* Zn2TiO4 (P4322), Co substituting for Zn (6-fold site), 1 in 8: PBEsol+DMFT max. long-lived d moment (PM state) 2.841 μB, largest instantaneous d-shell magnetic moment 2.874 μB
* CuNi₃ (110) surface (P4/mmm), 3.5 Å slab: PBEsol+DMFT max. long-lived d moment (PM state) 0.583 μB, largest instantaneous d-shell magnetic moment 1.035 μB, quasiparticle mass enhancement 4.381
* V2CrCo (P4/mmm): PBEsol+DMFT max. long-lived d moment (PM state) 0.466 μB, largest instantaneous d-shell magnetic moment 1.893 μB, quasiparticle mass enhancement 1.520
* Fe11Si5 (Pm-3m), Mn substituting for Si (site 1 of 3), 1 in 10: PBEsol+DMFT max. long-lived d moment (PM state) 2.733 μB, largest instantaneous d-shell magnetic moment 3.066 μB
* Ru₂BaO₆ (P3̄1m), Cl(O), 16.7% Cl-doped: PBEsol+DMFT max. long-lived d moment (PM state) 0.670 μB, largest instantaneous d-shell magnetic moment 1.727 μB
* Au₂Nb (001) surface (Cmcm), 4.8 Å slab: PBEsol+DMFT max. long-lived d moment (PM state) 0.099 μB, largest instantaneous d-shell magnetic moment 1.778 μB, quasiparticle mass enhancement 1.110
* CrMo₂VO₆ (R3): PBEsol+DMFT max. long-lived d moment (PM state) 0.414 μB, largest instantaneous d-shell magnetic moment 1.838 μB
* D03 GaFe₃ (Fm3̄m): PBEsol+DMFT max. long-lived d moment (PM state) 2.352 μB, largest instantaneous d-shell magnetic moment 2.630 μB